First-principles data

PBE predicts that the (001) surface plane of ordered Ta$_{0.6}$Nb$_{0.4}$ [C2/m] (d$_{slab}$ = 10.3 Å) has a theoretical energy band gap of 0.00 eV.
r²SCAN gives a Te$_{S}$ center (next to 1 Cd and 3 Zn) in ordered Cd$_{0.5}$Zn$_{0.5}$S [P3m1] (1 in every 18 substituted) a substitutional energy of 0.71 eV.
PBEsol predicts that the (10$\bar{1}$1) surface plane of PbSb2O6-type strontium metaantimonate [P$\bar{3}$1m] (d$_{slab}$ = 14.0 Å) has a VBM depth below vacuum of 6.85 eV.
PW91 gives Se3S [Im-3m] a near-Fermi-level density of states (DOS, window half-width ≈ 0.4 eV) of 0.484 states/eV per atom.
WC gives a v$_{Si}^{0}$ center in diamond cubic elemental silicon (32-atom supercell) (remark: doubtful: the moment doesn't fit the electron count, so bands are partly filled on this k-mesh) a cell spin magnetic moment of 0.654 μ_B and a max. atomic spin moment m$_s$ of 0.040 μ_B.
LDA predicts that Mn3 Sn1 [P6$_3$/mmc] has a net magnetization of 1.25 Bohr magnetons per atom.
PBE predicts that a v$_{Al}^{0}$ center (site 3 of 5) in Al10 Nb1 W1 [P312] (36-atom supercell) has a mean outward relaxation of the nearest neighbours around the defect of -0.023 Å and a max. displacement of host atoms of 0.131 Å.
r²SCAN gives the (101) surface of PdPb2 [I4/mcm] (4.5 Å film) a work function Φ of 4.11 eV.
WC predicts that a Cu$_{Zn}$ center (4-fold site) in Co3 O8 Zn2 [P6$_3$mc] (1 in every 4 substituted) has a cell spin magnetic moment of 7 μ_B and a max. atomic spin moment m$_s$ of 0.626 μ_B.
r²SCAN predicts that ordered Sc$_{0.5}$In$_{0.5}$N [P4/mmm] has a volume of 12.1 Å³ per atom.
PBE gives Os1 Ru1 [C2/m] a density ρ of 17.25 g cm⁻³, a mean nearest-neighbour (NN) spacing of 2.666 Å, a unit-cell edge length a of 9.853 Å, a length of lattice vector b of 2.737 Å, a c-axis lattice parameter of 4.744 Å and a lattice parameter β (conventional cell) of 118.8 °.
PBEsol predicts that the (110) surface plane of aluminium nitride [Fm$\bar{3}$m] (d$_{slab}$ = 10.0 Å) has a conduction band minimum below the vacuum level of 3.51 eV. When AlN (P63mc) is measured, the electron affinity is 1.9 eV.
MACE-MPA-0 (machine-learned potential) gives the (11$\bar{2}$0) surface plane of ordered Cd$_{0.5}$Zn$_{0.5}$S$_{0.5}$Se$_{0.5}$ [P3m1] (d$_{slab}$ = 8.2 Å) a specific surface energy of 0.28 J m-2.
r2SCAN+rVV10 predicts that an Al$_{Si}$ center in Mg1 O4 Si1 Zn1 [Imma] (1 in every 8 substituted) (remark: doubtful: it includes the strain energy of another functional's geometry) has a substitutional energy of 0.50 eV.
r2SCAN+D4 predicts that the (0001) surface plane of trigonal tellurium [P3$_1$21] (d$_{slab}$ = 4.0 Å) (remark: doubtful: it includes the strain energy of another functional's geometry) has a specific surface energy of 0.52 J m-2.
PBEsol predicts that KTiZr2O6 [Amm2] has a theoretical energy band gap of 0.00 eV.
PBE predicts that the (10$\bar{1}$0) surface plane of NiAs-type vanadium monophosphide (d$_{slab}$ = 10.9 Å) (remark: doubtful) has a near-Fermi-level density of states (DOS, window half-width ≈ 0.2 eV) of 0.795 states/eV per atom and a max. atomic spin moment m$_s$ of 0.853 μ_B.
vdW-DF2 predicts that a sheet of Fe1 I4 Li1 [C2/m] (layer count 1) has a net magnetization of 0.77 Bohr magnetons per atom.
PBEsol gives the (10$\bar{1}$0) surface plane of As2 In6 P3 Sb1 [P31m] (d$_{slab}$ = 19.5 Å) a theoretical energy band gap of 0.46 eV.
PBE+D4 predicts that the (11$\bar{2}$0) surface plane of Al1 As1 B1 Bi1 [R3m] (d$_{slab}$ = 7.9 Å) (remark: doubtful: it includes the strain energy of another functional's geometry) has a specific surface energy of 0.89 J m-2.
LDA predicts that TiSn2Se6 [C2/m] has a near-Fermi-level density of states (DOS, window half-width ≈ 0.2 eV) of 0.321 states/eV per atom.
PBEsol gives B8 Hf1 Mo1 Zr2 [Pmmm] a near-Fermi-level density of states (DOS, window half-width ≈ 0.4 eV) of 0.246 states/eV per atom, a shear modulus (VRH average) of 228.5 GPa, a VRH-averaged elastic modulus E of 534.6 GPa and a Poisson's ratio from the Hill-averaged bulk and shear moduli of 0.170.
optB88-vdW gives the (10-10) surface of ScGaN2 [R-3m] (4.5 Å film) a theoretical energy band gap of 0.00 eV.
HSE06@PBE predicts that a (001) film of hafnium(IV) oxide (slab thickness of about 8 Å) has a conduction band minimum below the vacuum level of 1.71 eV.